Calculated properties

Cu2Y(011) (No. 74) by r2SCAN -> surface energy 1.19 J/m2
Li6Ba2Mg (C2/m), (20-1) surface by r²SCAN+rVV10 -> surface energy 0.48 J/m2
silver zinc tin sulfide(010) (No. 7) by r2SCAN -> surface energy 0.28 J/m2
Al2Fe3Si3(10-2) (No. 2), non-spin-polarized by r²SCAN+rVV10 -> surface energy 2.36 J/m2
Bi2GeO5 (Cmc21), (401) surface by r²SCAN+rVV10 (remark: may be polar) -> surface energy 1.05 J/m2
Mn2O8Ti3(31-1) (No. 12) by r2SCAN -> surface energy 0.77 J/m2
Sr4Te3(0001) (No. 166) by r²SCAN+rVV10 -> surface energy 0.54 J/m2
filled skutterudite As12LaRu4(301) (No. 204) by r2SCAN -> surface energy 1.30 J/m2
AgCuIn2Se4(101) (No. 82) by r²SCAN+rVV10 -> surface energy 0.50 J/m2
strontium metaniobate(101) (No. 62) by r2SCAN -> surface energy 0.95 J/m2
Ca2I6Pb(0001) (No. 166) by r²SCAN+rVV10 -> surface energy 0.09 J/m2
Be3Co(001) (No. 123) by r2SCAN -> surface energy 2.43 J/m2
Ti4CuN2 (R-3m), (10-14) surface by r2SCAN -> surface energy 1.96 J/m2
Eu3H(21-31) (No. 193) by r2SCAN -> surface energy 0.63 J/m2
SeF4 (P212121), (012) surface by r²SCAN+rVV10 (remark: perhaps lowered by a distortion) -> surface energy 0.42 J/m2
defect chalcopyrite zinc gallium selenide(101) (No. 82) by r²SCAN+rVV10 -> surface energy 0.62 J/m2